Computed values

compound  space group  functional  result
C6H14AgClN2O4  P21/m  r2SCAN+rVV10  N–H nearest-neighbor distance 1.02 Å; C–H nearest-neighbor distance 1.09 Å; O–Cl nearest-neighbor distance 1.45 Å; Ag–N nearest-neighbor distance 2.15 Å
YPdZn  Pnma  r²SCAN  Pd–Zn nearest-neighbor distance 2.64 Å; Y–Pd nearest-neighbor distance 2.88 Å
Ba4AuAsO  Cmcm  r2SCAN+rVV10  absolute value of the nuclear quadrupole coupling constant of oxygen 2.40 MHz; O NQR frequency ν_NQR (highest line) 0.719 MHz
Na6UMo4O18  P-1  r²SCAN  m*h (15° off [1−10]) 18 mₑ; m*h (13° off [101]) 28 mₑ
Y2Zn2Si3  Cmcm  r²SCAN  Y 4d electron count per atom (filled states) 2.5; occupied Y 4d band centre relative to EF -2.94 eV; Zn 3d electron count per atom (filled states) 9.9; occupied Zn 3d band centre relative to EF -8.37 eV; Si 3p electron count per atom (filled states) 3.3; occupied Si 3p band centre relative to EF -3.91 eV
BaGaWO5  C2/c  r2SCAN+U  highest spin moment in any atom-centred sphere 0.46 μB; energy change from the most favourable altermagnetic order to the most favourable competing order -26 meV per magnetic atom
K2SrCl4  Pbam  r2SCAN+rVV10  Sr–Cl nearest-neighbor distance 2.84 Å; K–Cl nearest-neighbor distance 3.10 Å
Na2TlAlO4  I-4  r2SCAN shifted to the HSE06 gap  index of refraction at 589 nm for light polarized perpendicular to the c-axis 1.87; index of refraction for c-polarized light (589 nm) 1.89